Computed values

Within ωB97M-V/SMD//B3LYP-D4, the fourth transition state in the aqueous cleavage of the Zr-O bond of Zr(OH)3-OZr(OH)3 (a cluster model of ZrO2) by H2SO4 (3 further explicit waters, etchant at 1 mol/L, its parts already together, a path on which the metal first binds the new group; at this point: Zr-O breaks) is found to have a Zr-O Wiberg bond order (bond to the leaving group) of 0.05, a charge of the central Zr in Knizia's intrinsic atomic orbital scheme of 1.81 e and a partial charge on the leaving oxygen from intrinsic atomic orbital analysis of -0.69 e.
An ordered monolayer of the carboxylic acid C7H6O2 (R-COOH → RCOO* + ½ H2, R = phenyl) on bare ZrN(100) (4.77 molecules per nm², 2 per cell) was studied in r²SCAN+rVV10 on rev-vdW-DF2 geometries (remark: not checked against measurements), where its reaction energy per molecule relative to the uncoated surface and gas-phase molecules (negative = favorable) equals -3.61 eV and its substrate workfunction (WF) before SAM deposition equals 2.29 eV.
An O atom (bonded to 1 In and 3 Zn; 2.54 Å from the defect) at interstitial H (charge -1; as a hydroxyl; nearest metals Zn at 2.5 Å, Zn at 2.6 Å, Zn at 2.7 Å, Zn at 2.8 Å and Zn at 2.9 Å) in amorphous In-Zn oxide (In:Zn = 1:2) was studied in LAK on r²SCAN geometries (remark: such values missed their lab check; a learned potential made the glass; it may ionize in a larger cell; metals trap two of the electrons, and in HSE06 such forms are almost never as stable as charge +1; includes a lasting rearrangement of the glass), where its ¹⁷O QCC (C_Q) equals -1.44 MHz.
A complex of germanium substituting for silicon and boron substituting for silicon in 4H-silicon carbide (4H polytype, charge 0, spin 1/2, on the hexagonal site of Si and the hexagonal site of Si, about C1 symmetry, nucleus: Si with 4 C at 1.86 to 1.89 Å, 1.86 Å from the atom with the most spin, the higher in isotropic coupling's size of 2 such) was studied in hybrid DFT (HSE06), where its atomic spin population (Voronoi partitioning) equals 0.007 electrons, its s-orbital spin population in the atom's PAW sphere equals -0.003 electrons, its site-projected net spin of p character (PAW sphere) equals -0.007 electrons and its d contribution to the site's PAW-sphere spin magnetisation equals 0.010 electrons.